DFT results

## silicon, Se at a substitutional site next to an interstitial Cl atom (Se_Si–Cl_i), charge 0, spin 1/2, about Cs symmetry, nucleus: Si with 4 Si at 2.36 to 2.37 Å, 5.84 Å from the atom with the most spin, mean of 2 alike
HSE06 results
remark: probably depends on the cell's size; sensitive to the k-mesh
site spin magnetisation (Voronoi-cell integration): 0.005 electrons
s-orbital spin population in the atom's PAW sphere: 0.002 electrons
l = 1 component of the spin population in the atom's PAW sphere: 0.001 electrons

## HfO2 (Pca21), Si on Hf's site next to a vacancy of O, charge -1, spin 1/2, on the O site with 3 Hf at a mean 2.10 Å, about C1 symmetry, nucleus: Hf with 7 O at 2.07 to 2.26 Å, 3.15 Å from the atom with the most spin
HSE06 results
remark: the electron may be partly the host's own
site spin magnetisation (Voronoi-cell integration): 0.047 electrons
l = 1 component of the spin population in the atom's PAW sphere: 0.001 electrons
d-orbital spin population in the atom's PAW sphere: 0.036 electrons